diamond (C), substitutional cadmium atom, charge 0, spin 1, about C3v symmetry, nucleus: C with 4 C at 1.50 to 1.57 Å, 1.5 Å from the atom with the most spin, mean of 6 alike by DD-PBE0 on HSE06 geometries → ¹³C isotropic hyperfine parameter a_iso -6.99 MHz, ¹³C anisotropic hyperfine parameter b (A∥ = a + 2b) 0.95 MHz, spin density integrated over the atom's Voronoi cell 0.009 electrons
monoclinic ZrO2 (P2_1/c), rhodium dopant on a zirconium site, charge 0, spin 1/2, about C1 symmetry, nucleus: Rh with 6 O at 1.90 to 2.21 Å, part of the defect and with the most spin by DD-PBE0 on HSE06 geometries (remark: transition-metal guests' couplings missed their lab check; the orbital term is left out, and may be large) → isotropic hyperfine constant a_iso of rhodium-103 41.6 MHz, anisotropic ¹⁰³Rh hyperfine constant b (A∥ = a + 2b) 23.4 MHz
the reaction CH2CC* → CHCC* + H* on Si/Ti-terminated Ti5Si3(0001) by rev-vdW-DF2 (remark: this method missed its lab check; the program warned about an electronic state) → activation energy from the adsorbed reactant 0.92 eV
hydroxylated monoclinic HfO2(-111), with 2.3 terminal OH and 2.3 bridging OH per nm², band of the bend of OH bonded to two Hf (mixed with the Hf-O stretch of OH bonded to two Hf; the 4th highest in wavenumber of 4 such; one mode per cell) at the reacting site after the step (O)2HfCl2* + H2O → (O)2HfCl(OH)* + HCl (earlier: HfCl4 binds at O-H and loses Cl as HCl, then the grafted group loses Cl as HCl to another O-H), 1.3 nm² cell by rev-vdW-DF2 (remark: such values missed their lab check in r2SCAN+rVV10; the product may have lower forms; less sure, as it couples to atoms that were held) → harmonic vibrational wavenumber ν̃ 612 cm^-1
Sc substituting for Al at the metastable form of the coincidence interface of Al3Sc(111) with N-terminated wurtzite AlN(000-1), one antisite atom per 1.16 nm², matched at 4:13 surface cells, rotated by 13.9°, AlN strained by 3.2% and 3.2% by DFT (r2SCAN) (remark: this method missed its lab check; an idealized interface, with no sites tried inside the AlN; the clean interface may be only metastable; the fracture surfaces are metastable; the conductor would break within itself first; includes a transfer of charge that parted faces wouldn't have) → negative of the Rice–Wang embrittling potency for an antisite atom on the AlN fracture surface -4.29 eV, antisite-induced change in the work of separation per area, AlN fracture surface -0.59 J m-2
amorphous ternary oxide containing gallium and zinc in a mole ratio of 5 to 1, O atom (neighbours Ga at 1.82 Å (which has 3 O), Zn at 1.93 Å (5 O), Ga at 2.00 Å (5 O); 3.63 Å from the defect) at an O vacancy holding one H (charge 0; as H on metal; the missing O was bonded to 3 Ga; nearest metals Ga at 1.8 Å, Ga at 1.9 Å, Ga at 2.5 Å, Ga at 3.0 Å and Zn at 3.0 Å) by LAK on r2SCAN geometries (remark: not checked against measurements; a learned potential made the glass; this form is never the stable one in HSE06) → ¹⁷O isotropic hyperfine coupling constant -34.9 MHz, principal ¹⁷O HFCC (smallest in magnitude) -23.6 MHz, intermediate-magnitude principal value of the ¹⁷O hyperfine tensor -24.2 MHz, largest-magnitude principal value of the ¹⁷O hyperfine tensor -56.8 MHz
orthorhombic Hf0.5Zr0.5O2 between TiN(111) electrodes, Ti atom (bonded to 1 O at 2.01 Å and 6 N at 2.17 to 2.24 Å; bonded to the added O; 2.5 Å into the electrode from the electrode's outer plane that the polarization points away from) at interstitial O (2.6 Å into the electrode from the electrode's outer plane that the polarization points towards) in a stack by DFT (r2SCAN) (remark: one small model of the interface; a lower structure may be missing; the stack's own moments are left out) → titanium net charge from Bader partitioning of the ground-state density 1.88 e
a-SiO2 (4.1 OH/nm²), band of the O-H stretch of hydrogen-bonded OH bonded to Ru and Si (one mode per cell) at the reacting site before the step O-H* + O-Ru(EtCp)* → (O)2Ru* + EtCpH (earlier: Ru(EtCp)(dmpd) binds at O-H and loses dmpd as Hdmpd; dmpd = 2,4-dimethylpentadienyl), simulation cell of 1.5 nm² by DFT (PBEsol) (remark: not checked against measurements; one small patch, and a learned potential made the glass) → infrared band strength per cell for out-of-plane polarisation 90 km/mol